Calculated properties

Task: estimate the ωB97X-D3(BJ) result for gaseous Ru(CO)5⁺ (doublet, cation of: pentacarbonylruthenium).
Answer: shortest center-to-ligand Ru-C distance 1.989 Å, largest Ru–C separation between centre and ligand 1.995 Å, smallest C–Ru–C bond angle 89 ° and widest angle at ruthenium between two Ru–C bonds 169 °

Task: estimate the ωB97X-D3(BJ) result for gaseous Ru(chd)(CO)2⁺ (doublet, cation of: dicarbonyl(1,3-cyclohexadiene)ruthenium).
Answer: shortest center-to-ligand Ru-C distance 1.946 Å, largest Ru–C separation between centre and ligand 2.302 Å, angle subtended at Ru by two C atoms 93 ° and C-Ru-chd angle 133 degrees

Task: estimate the ωB97X-D3(BJ) result for gaseous Ru(chd)(CO)3⁻ (doublet, rearranged, anion of: tricarbonyl(1,3-cyclohexadiene)ruthenium).
Answer: closest Ru-C distance 1.864 Å

Q: What does ωB97X-D3(BJ) give for gaseous Ru(cod)(CO) (name: carbonyl(1,5-cyclooctadiene)ruthenium)?
A: The shortest center-to-ligand Ru-C distance is 1.897 Å, the largest Ru–C separation between centre and ligand is 2.181 Å and the C-Ru-cod angle is 131 degrees.

Task: estimate the ωB97X-D3(BJ) result for gaseous Ru(CO)2(PH3)⁺ (doublet, cation of: dicarbonyl(phosphine)ruthenium).
Answer: shortest center-to-ligand Ru-C distance 1.843 Å, largest Ru–C separation between centre and ligand 1.979 Å, Ru–P distance 2.389 Å, angle subtended at Ru by two C atoms 90 °, min ∠C-Ru-P 89 ° and largest angle subtended at Ru by C and P 179 °

Q: What does ωB97X-D3(BJ) give for gaseous Ru(allyl)(CO) (name: (allyl)(carbonyl)ruthenium)?
A: The shortest center-to-ligand Ru-C distance is 1.878 Å, the largest Ru–C separation between centre and ligand is 2.229 Å and the C-Ru-allyl angle is 129 degrees.

Task: estimate the ωB97X-D3(BJ) result for gaseous Ru(C6H6)(C4H6)⁺ (doublet, cation of: (benzene)(butadiene)ruthenium).
Answer: shortest center-to-ligand Ru-C distance 2.150 Å, largest Ru–C separation between centre and ligand 2.301 Å and C4H6-Ru-C6H6 angle 163 degrees

Task: estimate the ωB97X-D3(BJ) result for gaseous Ru(allyl)Br(CO)⁻ (doublet, anion of: (allyl)bromo(carbonyl)ruthenium).
Answer: shortest center-to-ligand Ru-C distance 1.845 Å, largest Ru–C separation between centre and ligand 2.227 Å, Ru–Br distance 2.548 Å, bond angle ∠(Br–Ru–C) 99 °, Br-Ru-allyl angle 132 degrees and C-Ru-allyl angle 129 degrees

Task: estimate the ωB97X-D3(BJ) result for gaseous Ru(iPrCp)⁺ (singlet, cation of: (isopropylcyclopentadienyl)ruthenium).
Answer: shortest center-to-ligand Ru-C distance 2.083 Å and largest Ru–C separation between centre and ligand 2.093 Å

Q: What does ωB97X-D3(BJ) give for gaseous RuCp (name: (cyclopentadienyl)ruthenium)?
A: The shortest center-to-ligand Ru-C distance is 2.094 Å and the largest Ru–C separation between centre and ligand is 2.174 Å.

Q: What does ωB97X-D3(BJ) give for gaseous Ru(C2Me2)(CO)4 (name: (2-butyne)tetracarbonylruthenium)?
A: The shortest center-to-ligand Ru-C distance is 1.939 Å, the largest Ru–C separation between centre and ligand is 2.177 Å, the smallest C–Ru–C bond angle is 93 °, the widest angle at ruthenium between two Ru–C bonds is 170 °, the smallest C-Ru-C2Me2 angle is 85 degrees and the largest C-Ru-C2Me2 angle is 127 degrees.

Task: estimate the PBE0-D3(BJ) result for gaseous Ru(CO)4(N2).
Answer: r_min(Ru–C), centre to ligand 1.881 Å, longest Ru–C coordination distance at the Ru center 1.948 Å, Ru-N bond distance, center to ligand 2.043 Å, intrinsic atomic orbital charge on the central Ru 0.51 e and QTAIM atomic charge q(Ru) at the central atom 0.76 e